Calculated properties

When SrYAl2 (space group Amm2) (on the lattice of SrCaAl2) is calculated with DFT (LDA), the DOS near EF (about ±0.2 eV) is 0.705 states/eV per atom and the mean magnitude of the group velocity on the Fermi surface is 3.132 10⁵ m/s.

We ran optB88-vdW on Ga₂IrSc (space group Cmcm) (at 6 GPa) and found that its DOS near EF (about ±0.2 eV) is 0.599 states/eV per atom.

When hcp Pb (space group P6₃/mmc) is calculated with DFT (LDA), the DOS near EF (about ±0.2 eV) is 0.518 states/eV per atom and the mean magnitude of the group velocity on the Fermi surface is 12.29 10⁵ m/s.

When SiTa₂ (space group I4/mcm) (+2.4% equibiaxial strain in (110), other strain components zero) is calculated with DFT (r2SCAN), the DOS near EF (about ±0.2 eV) is 0.518 states/eV per atom, the elastic strain energy is 29.22 meV atom⁻¹ and the average in-plane stress (tensile positive) is 11.40 GPa.

We ran HISS on Ti2VSi2 (space group P4/mbm) and found that its DOS near EF (about ±0.2 eV) is 0.309 states/eV per atom.

We ran DFT (LDA) on AgAlPdPt (space group I4/mmm) (using the PdPtAgGa cell parameters) and found that its DOS near EF (about ±0.2 eV) is 0.282 states/eV per atom.

When Nb₂PdSi₂ (space group Immm) (uniaxial strain ε = +0.75% along [100]) is calculated with DFT (PBEsol), the DOS near EF (about ±0.2 eV) is 0.335 states/eV per atom, the elastic strain energy is 0.577 meV atom⁻¹ and the uniaxial stress σ (positive in tension) is 1.733 GPa.

When AlAs₄NSb₄ (space group I4̄) (using the Sb₄GaNAs₄ cell parameters) is calculated with AM05, the DOS near EF (about ±0.2 eV) is 0.203 states/eV per atom.

When Ta2V3Mn (space group R-3m) is calculated with hybrid DFT (HSE06), the DOS near EF (about ±0.2 eV) is 0.276 states/eV per atom.

When TiNi (space group P4/nmm) is calculated with MS-B86bl, the DOS near EF (about ±0.2 eV) is 1.260 states/eV per atom and the mean magnitude of the group velocity on the Fermi surface is 1.953 10⁵ m/s.

When CMo₂ (space group P3̄m1) is calculated with DFT (r2SCAN), the DOS near EF (about ±0.2 eV) is 0.467 states/eV per atom, the mean magnitude of the group velocity on the Fermi surface is 6.504 10⁵ m/s, the direction-averaged ωp is 6.610 eV, the ab-plane unscreened plasma frequency is 6.076 eV, the Drude ħω_p (c-axis component) is 7.568 eV and the mean ρ0 × λ over crystal directions is 7.844 10⁻¹⁶ Ω m².

We ran optPBE-vdW on AuPrSn (space group P6₃mc) (using the PrAuGe cell parameters) and found that its DOS near EF (about ±0.2 eV) is 1.751 states/eV per atom, its spin polarization around the Fermi energy is 92.31 % and its highest spin magnetic moment among all atomic sites is 1.995 μ_B.

We ran hybrid DFT (HSE06) on AuCTi₂ (space group R3m) and found that its DOS near EF (about ±0.2 eV) is 0.773 states/eV per atom and its mean magnitude of the group velocity on the Fermi surface is 2.289 10⁵ m/s.

When La₂Pt₃Si (space group Pmm2) is calculated with DFT (r2SCAN), the DOS near EF (about ±0.2 eV) is 0.537 states/eV per atom, the GH is 25.00 GPa, the Hill Young's modulus EH is 69.75 GPa, the ν (Hill average) is 0.395, the longitudinal wave velocity of the polycrystalline aggregate is 3.614 km s⁻¹ and the transverse sound velocity vt of the polycrystalline aggregate is 1.507 km s⁻¹.

We ran DFT (PBEsol) on SrLaCo2N2 (space group P-4m2) (on the lattice of SrLaRh2N2) and found that its DOS near EF (about ±0.2 eV) is 0.781 states/eV per atom, its spin polarization around the Fermi energy is -26.62 % and its highest spin magnetic moment among all atomic sites is 0.379 μ_B.

When ordered Ta₁.₅Nb₁.₅Ir (space group Pmm2) is calculated with hybrid DFT (HSE06), the DOS near EF (about ±0.2 eV) is 0.328 states/eV per atom.

When D022 NbPd3 (space group I4/mmm) (+1.8% shear strain between [110] and [001]) is calculated with vdW-DF3-opt1, the DOS near EF (about ±0.2 eV) is 0.483 states/eV per atom, the mean magnitude of the group velocity on the Fermi surface is 4.518 10⁵ m/s, the elastic strain energy is 1.798 meV atom⁻¹ and the shear stress is 2.120 GPa.

When MoRuGe (space group P-6m2) is calculated with DFT (r2SCAN), the DOS near EF (about ±0.2 eV) is 0.348 states/eV per atom, the mean magnitude of the group velocity on the Fermi surface is 5.424 10⁵ m/s, the direction-averaged ωp is 4.855 eV, the ab-plane unscreened plasma frequency is 4.976 eV, the Drude ħω_p (c-axis component) is 4.604 eV and the mean ρ0 × λ over crystal directions is 13.99 10⁻¹⁶ Ω m².

We ran TM on MoNZr (space group P4/nmm) (uniaxial strain ε = +0.5% along [110]) and found that its DOS near EF (about ±0.2 eV) is 0.426 states/eV per atom.

When C₃V₂Zr₄ (space group P31m) (using the Nb₄V₂C₃ cell parameters) is calculated with DFT (r2SCAN), the DOS near EF (about ±0.2 eV) is 0.676 states/eV per atom.

When HfOZr₂ (space group Cmmm) (using the HfTi₂O cell parameters) is calculated with hybrid DFT (HSE06), the DOS near EF (about ±0.2 eV) is 0.294 states/eV per atom and the mean magnitude of the group velocity on the Fermi surface is 5.825 10⁵ m/s.

When Y2AsSe (space group Pmmn) is calculated with DFT (PBEsol), the DOS near EF (about ±0.2 eV) is 0.285 states/eV per atom, the GH is 52.15 GPa, the Hill Young's modulus EH is 129.5 GPa, the ν (Hill average) is 0.242, the longitudinal wave velocity of the polycrystalline aggregate is 5.108 km s⁻¹ and the transverse sound velocity vt of the polycrystalline aggregate is 2.981 km s⁻¹.

When Ag₂BMg₂Pt₄ (space group I4/mmm) is calculated with DFT (LDA), the DOS near EF (about ±0.2 eV) is 0.248 states/eV per atom.

We ran r2SCAN+SOC on Mo4CuAl3 (space group P3m1) and found that its DOS near EF (about ±0.2 eV) is 0.714 states/eV per atom.

When C₄Nb₃Zr (space group Pm3̄m) is calculated with WC, the DOS near EF (about ±0.2 eV) is 0.334 states/eV per atom.

We ran DFT (PBEsol) on BeCu₂Se₄Sn (space group I4̄2m) (using the BeCu₂SnS₄ cell parameters) and found that its DOS near EF (about ±0.2 eV) is 0.037 states/eV per atom.

We ran rMS-RPBEl on TiVRuC (space group P-3m1) and found that its DOS near EF (about ±0.2 eV) is 0.661 states/eV per atom.

When ordered W₀.₃₇₅Mo₀.₆₂₅ (space group P4mm) (using the Ta₃Mo₅ cell parameters) is calculated with HSEsol+SOC (remark: doubtful), the DOS near EF (about ±0.2 eV) is 0.385 states/eV per atom.

When Pb₃Si₂Sn₃ (space group P3m1) (biaxially strained by +0.5% in the (0001) plane) is calculated with SCAN, the DOS near EF (about ±0.2 eV) is 0.195 states/eV per atom.

We ran rVV10 on MoPtSe₄ (space group P6̄m2) and found that its DOS near EF (about ±0.2 eV) is 0.580 states/eV per atom, its GH is 17.35 GPa, its Hill Young's modulus EH is 45.22 GPa, its elastic modulus C11 is 89.22 GPa, its elastic modulus C12 is 32.48 GPa and its elastic modulus C13 is 19.98 GPa.

When TiNbMoZn (space group P4mm) (-1% uniaxial strain along [001]) is calculated with DFT (r2SCAN), the DOS near EF (about ±0.2 eV) is 0.801 states/eV per atom, the mean magnitude of the group velocity on the Fermi surface is 2.958 10⁵ m/s, the elastic strain energy is 0.753 meV atom⁻¹ and the uniaxial stress σ (positive in tension) is -1.702 GPa.

When Cu₂Ni₅Pd (space group I4/mmm) is calculated with PBEsol+SOC, the DOS near EF (about ±0.2 eV) is 1.151 states/eV per atom, the highest spin magnetic moment among all atomic sites is 0.572 μ_B and the largest magnitude of the atomic orbital moment μL is 0.060 μ_B.